compound & case & method & remark & result \\
\hline
Si- and Ce-codoped o-HfO2 (Pca2₁), Si at 3.12% and Ce at 3.12% of the cation sublattice & unstressed, one Hf30SiCeO64 special quasi-random structure, single-domain, long axis labelled 1, positive 3 along the polarization relative to the fluorite parent phase & DFT (LDA) & not checked against measurements; uncertain, as one strain is very soft & piezoelectric charge constant d33 -2.7 pm/V; piezoelectric charge constant d31 -2.4 pm/V; piezoelectric charge constant d32 -1.7 pm/V; piezoelectric charge constant d15 -2.5 pm/V; piezoelectric charge constant d24 8.6 pm/V \\
polar orthorhombic (Pca21) ZrO2 with La on 3.12% of the cation sites and H on 1.56% of the anion sites & unstressed, one Zr31LaO63H special quasi-random structure, single-domain, long axis labelled 1, positive 3 along the polarization relative to the fluorite parent phase & DFT-PBEsol & not checked against measurements & piezoelectric charge constant d33 -2.6 pm/V; piezoelectric charge constant d31 -2.5 pm/V; piezoelectric charge constant d32 -2.9 pm/V; piezoelectric charge constant d15 -3.2 pm/V; piezoelectric charge constant d24 9.1 pm/V; piezoelectric strain coefficient d33,f of a laterally clamped film, along c -4.42 pm/V \\